Compound	Symmetry	Functional	Formation energy [eV per atom]
Sr2TaMoO6	I4/m	r2SCAN+U	-3.10
Bi₂YO₄I	P4/mmm, No. 123	r2SCAN	-2.09
Ti₂ScN₂	Immm, No. 71	r2SCAN	-1.70
Ba3SbBO3	P63/mmc	r2SCAN+rVV10	-2.57